crystal & symmetry & system & theory & remark & result & experiment \\
\hline
HgGeS & - & (11-20) surface slab, ≈9 Å thick, Ge → Sn substitution at the outermost Ge sites & PBEsol & - & electron affinity 4.03 eV & - \\
GaNi4Sc2Ge3 & P-4m2 & Cd(Ga) defect, on 1 of 4 sublattice sites & PBEsol & - & substitution energy 1.42 eV & - \\
EuLi2GeS4 & I-42m & Pb(Li) defect, on 1 of 8 sublattice sites & HSE12s & - & calculated widest gap near the Fermi level 1.250 eV; calculated gap between filled and empty levels 0.626 eV; net spin moment of the cell 27 μB; largest spin moment on one atom 6.746 μB & undoped EuLi2GeS4 (tetragonal, I-42m): band gap 2.54 eV \\
orthorhombic yttrium nickelate & - & (100) surface, film thickness 11.0 Å & PBEsol & doubtful & surface energy 1.33 J/m2 & - \\